Hf3O5 (C2/c)
functional: DFT (PBEsol)
remark: doubtful: the average over energy may be far from the value at the Fermi level itself, and can even change the other way
density of states within about 0.4 eV of the Fermi level: 0.342 states/eV per atom

Nb₂Co₂GeGa (Pmc2₁, no. 26)
functional: rSCAN
density of states within about 0.4 eV of the Fermi level: 0.661 states/eV per atom

iron monostannide (FeSn) (C2/m, no. 12), ISPIN = 1
functional: r2SCAN meta-GGA
density of states within about 0.4 eV of the Fermi level: 1.353 states/eV per atom

Pt₆Mn₅Fe (C2/m, no. 12)
functional: HSE06 hybrid DFT
density of states within about 0.4 eV of the Fermi level: 0.303 states/eV per atom
spin polarisation near the Fermi level: -21.38 %
largest spin moment on one atom: 4.373 μB

UAuSb₂ (P4/nmm, no. 129), (001)-plane biaxial strain: +3%
functional: HSEsol
density of states within about 0.4 eV of the Fermi level: 0.472 states/eV per atom

Mn₂Rh₃Ge (P6₃/mmc, no. 194)
functional: HSE06 hybrid DFT
remark: not the ground state
density of states within about 0.4 eV of the Fermi level: 0.449 states/eV per atom
spin polarisation near the Fermi level: 2.73 %
largest spin moment on one atom: 4.465 μB

La₃Cu₇Pd₂ (R3̄m, no. 166)
functional: optB88-vdW
density of states within about 0.4 eV of the Fermi level: 0.589 states/eV per atom

Y₄Ir₇Ge₆ (Im3̄m, no. 229)
functional: r2SCAN+SOC
density of states within about 0.4 eV of the Fermi level: 0.362 states/eV per atom

AlBNSb (P3m1, no. 156), at p = 4 GPa
functional: r2SCAN meta-GGA
density of states within about 0.4 eV of the Fermi level: 0.143 states/eV per atom

Hf₈Ru₃Ni (P4/mmm, no. 123)
functional: DFT-LDA
density of states within about 0.4 eV of the Fermi level: 0.995 states/eV per atom

Sc2Ta2BC2 (P1)
functional: HSE03
density of states within about 0.4 eV of the Fermi level: 0.298 states/eV per atom

Sr2W3O8 (C2/m), -2.4% biaxial strain in the (010) plane
functional: DFT (PBEsol)
density of states within about 0.4 eV of the Fermi level: 0.123 states/eV per atom
energy relative to the unstrained cell: 14.79 meV/atom
mean in-plane stress, positive in tension: -7.408 GPa

WMo₂CrC₄ (Imm2, no. 44), Imm2 ordering, 44% unlike pairs
functional: DFT (PBEsol)
density of states within about 0.4 eV of the Fermi level: 0.260 states/eV per atom
energy relative to the Amm2 order: -0.037 meV/atom

WAlO4 (Cm)
functional: vdW-DF2
density of states within about 0.4 eV of the Fermi level: 0.194 states/eV per atom

PtCoNi2Si8 (R-3m), at 6 GPa
functional: r2SCAN meta-GGA
density of states within about 0.4 eV of the Fermi level: 0.174 states/eV per atom

IrRhCoCu (P3m1), spins up-up-down-down
functional: BEEF-vdW
density of states within about 0.4 eV of the Fermi level: 1.451 states/eV per atom
largest spin moment on one atom: 1.691 μB